Calculated properties

Calculations on gaseous GeMe3(tBu) (name: (tert-butyl)trimethylgermane) with binary-encounter-Bethe (BEB) theory on G0W0 levels//ωB97X-D3(BJ) (remark: this method missed its lab check) yield a peak total electron-impact ionization cross section of 25.6 Å².
Calculations on a freestanding Hf0.5Zr0.5O2 membrane with (100) faces and 6 cation layers, derived from the polar oIII polymorph (Pca2_1) (polar axis c, Hf and Zr in alternate planes, 1×2 cell, bare, doped with 1 Ce for Hf per 51 Å² cell, dopants in the middle layers) with r²SCAN+rVV10 (remark: not checked against measurements) yield a solution energy (taking up fluorite CeO2 and giving off monoclinic HfO2) of 0.623 eV per Ce.